Simulation summary

* ZrB2 [P6/mmm], dissolved Zn, rich limits set by the pure elements or spontaneous vacancies, ignoring other compounds: r²SCAN (remark: not checked against measurements; may not be converged with the cell's size; this route is in doubt) Zr-rich equilibrium activation enthalpy of interstitial diffusion, with its most stable site as the zero of energy 9.76 eV, B-rich equilibrium activation enthalpy of interstitial diffusion, with its most stable site as the zero of energy 9.49 eV
* Mo3Si [Pm-3n], dissolved Os, rich limits set by the pure elements or spontaneous vacancies, ignoring other compounds: PBEsol on r2SCAN geometries (remark: not checked against measurements; a lower, disordered structure isn't counted; this route is in doubt) Mo-rich equilibrium activation enthalpy of interstitial diffusion, with its most stable site as the zero of energy 7.71 eV, Si-rich equilibrium activation enthalpy of interstitial diffusion, with its most stable site as the zero of energy 7.79 eV
* Nb4N3 [No. 139], solute In atoms, Δμi ≤ 0 and vacancy E_f ≥ 0 as the only bounds on the rich limits, no limits from other compounds: PBEsol on r2SCAN geometries (remark: not checked against measurements) Nb-rich equilibrium activation enthalpy of interstitial diffusion, with its most stable site as the zero of energy 6.68 eV, N-rich equilibrium activation enthalpy of interstitial diffusion, with its most stable site as the zero of energy 8.72 eV
* ZrSi2 [No. 63], solute Zn atoms, Δμi ≤ 0 and vacancy E_f ≥ 0 as the only bounds on the rich limits, no limits from other compounds: PBEsol on r2SCAN geometries (remark: not checked against measurements) Zr-rich equilibrium activation enthalpy of interstitial diffusion, with its most stable site as the zero of energy 4.50 eV, Si-rich equilibrium activation enthalpy of interstitial diffusion, with its most stable site as the zero of energy 3.36 eV
* WC [No. 187], solute Ge atoms, Δμi ≤ 0 and vacancy E_f ≥ 0 as the only bounds on the rich limits, no limits from other compounds: RPBE on r2SCAN geometries (remark: not checked against measurements) W-rich equilibrium activation enthalpy of interstitial diffusion, with its most stable site as the zero of energy 5.99 eV, C-rich equilibrium activation enthalpy of interstitial diffusion, with its most stable site as the zero of energy 5.58 eV
* RuSi [Pm-3m], dissolved Be, rich limits set by the pure elements or spontaneous vacancies, ignoring other compounds: optB86b-vdW on r2SCAN geometries (remark: not checked against measurements) Ru-rich equilibrium activation enthalpy of interstitial diffusion, with its most stable site as the zero of energy 5.51 eV, Si-rich equilibrium activation enthalpy of interstitial diffusion, with its most stable site as the zero of energy 4.91 eV
* Ni2Si [Pnma], dissolved Co, rich limits set by the pure elements or spontaneous vacancies, ignoring other compounds: PBEsol on r2SCAN geometries (remark: not checked against measurements) Ni-rich equilibrium activation enthalpy of interstitial diffusion, with its most stable site as the zero of energy 3.78 eV, Si-rich equilibrium activation enthalpy of interstitial diffusion, with its most stable site as the zero of energy 4.72 eV
* NiSi [No. 62], solute V atoms, Δμi ≤ 0 and vacancy E_f ≥ 0 as the only bounds on the rich limits, no limits from other compounds: PBEsol on r2SCAN geometries (remark: not checked against measurements) Ni-rich equilibrium activation enthalpy of interstitial diffusion, with its most stable site as the zero of energy 3.54 eV, Si-rich equilibrium activation enthalpy of interstitial diffusion, with its most stable site as the zero of energy 4.14 eV
* TiC [No. 225], solute Cr atoms, Δμi ≤ 0 and vacancy E_f ≥ 0 as the only bounds on the rich limits, no limits from other compounds: r²SCAN (remark: not checked against measurements) Ti-rich equilibrium activation enthalpy of interstitial diffusion, with its most stable site as the zero of energy 6.43 eV, C-rich equilibrium activation enthalpy of interstitial diffusion, with its most stable site as the zero of energy 7.23 eV
* MoP [No. 187], solute V atoms, Δμi ≤ 0 and vacancy E_f ≥ 0 as the only bounds on the rich limits, no limits from other compounds: PBEsol on r2SCAN geometries (remark: not checked against measurements) Mo-rich equilibrium activation enthalpy of interstitial diffusion, with its most stable site as the zero of energy 6.34 eV, P-rich equilibrium activation enthalpy of interstitial diffusion, with its most stable site as the zero of energy 7.87 eV
* Ta2C [No. 164], solute Ga atoms, Δμi ≤ 0 and vacancy E_f ≥ 0 as the only bounds on the rich limits, no limits from other compounds: r²SCAN (remark: not checked against measurements) Ta-rich equilibrium activation enthalpy of interstitial diffusion, with its most stable site as the zero of energy 5.78 eV, C-rich equilibrium activation enthalpy of interstitial diffusion, with its most stable site as the zero of energy 6.88 eV
* IrSi [No. 62], solute Ni atoms, Δμi ≤ 0 and vacancy E_f ≥ 0 as the only bounds on the rich limits, no limits from other compounds: r²SCAN (remark: not checked against measurements) Ir-rich equilibrium activation enthalpy of interstitial diffusion, with its most stable site as the zero of energy 2.59 eV, Si-rich equilibrium activation enthalpy of interstitial diffusion, with its most stable site as the zero of energy 4.05 eV
* WSi2 [No. 139], solute Rh atoms, Δμi ≤ 0 and vacancy E_f ≥ 0 as the only bounds on the rich limits, no limits from other compounds: optB86b-vdW on r2SCAN geometries (remark: not checked against measurements; may not be converged with the cell's size; this route is in doubt) W-rich equilibrium activation enthalpy of interstitial diffusion, with its most stable site as the zero of energy 6.17 eV, Si-rich equilibrium activation enthalpy of interstitial diffusion, with its most stable site as the zero of energy 7.09 eV
* WN [No. 221], solute Sb atoms, Δμi ≤ 0 and vacancy E_f ≥ 0 as the only bounds on the rich limits, no limits from other compounds: RPBE on r2SCAN geometries (remark: not checked against measurements) W-rich equilibrium activation enthalpy of interstitial diffusion, with its most stable site as the zero of energy 5.10 eV, N-rich equilibrium activation enthalpy of interstitial diffusion, with its most stable site as the zero of energy 5.58 eV
* Ta4N5 [I4/m], dissolved Mn, rich limits set by the pure elements or spontaneous vacancies, ignoring other compounds: RPBE on r2SCAN geometries (remark: not checked against measurements) Ta-rich equilibrium activation enthalpy of interstitial diffusion, with its most stable site as the zero of energy 5.08 eV, N-rich equilibrium activation enthalpy of interstitial diffusion, with its most stable site as the zero of energy 5.99 eV
* Ti2N [No. 136], solute Na atoms, Δμi ≤ 0 and vacancy E_f ≥ 0 as the only bounds on the rich limits, no limits from other compounds: PBEsol on r2SCAN geometries (remark: not checked against measurements) Ti-rich equilibrium activation enthalpy of interstitial diffusion, with its most stable site as the zero of energy 2.18 eV, N-rich equilibrium activation enthalpy of interstitial diffusion, with its most stable site as the zero of energy 4.39 eV
* NiSi2 [No. 225], solute Zn atoms, Δμi ≤ 0 and vacancy E_f ≥ 0 as the only bounds on the rich limits, no limits from other compounds: RPBE on r2SCAN geometries (remark: not checked against measurements) Ni-rich equilibrium activation enthalpy of interstitial diffusion, with its most stable site as the zero of energy 4.98 eV, Si-rich equilibrium activation enthalpy of interstitial diffusion, with its most stable site as the zero of energy 4.51 eV
* CoSi2 [No. 225], solute Rh atoms, Δμi ≤ 0 and vacancy E_f ≥ 0 as the only bounds on the rich limits, no limits from other compounds: RPBE on r2SCAN geometries (remark: not checked against measurements) Co-rich equilibrium activation enthalpy of interstitial diffusion, with its most stable site as the zero of energy 2.39 eV, Si-rich equilibrium activation enthalpy of interstitial diffusion, with its most stable site as the zero of energy 2.99 eV
* MoC [No. 187], solute Mg atoms, Δμi ≤ 0 and vacancy E_f ≥ 0 as the only bounds on the rich limits, no limits from other compounds: PBEsol on r2SCAN geometries (remark: not checked against measurements) Mo-rich equilibrium activation enthalpy of interstitial diffusion, with its most stable site as the zero of energy 5.69 eV, C-rich equilibrium activation enthalpy of interstitial diffusion, with its most stable site as the zero of energy 6.14 eV
* Pd2Si [No. 189], solute Ge atoms, Δμi ≤ 0 and vacancy E_f ≥ 0 as the only bounds on the rich limits, no limits from other compounds: r²SCAN (remark: not checked against measurements) Pd-rich equilibrium activation enthalpy of interstitial diffusion, with its most stable site as the zero of energy 5.23 eV, Si-rich equilibrium activation enthalpy of interstitial diffusion, with its most stable site as the zero of energy 3.17 eV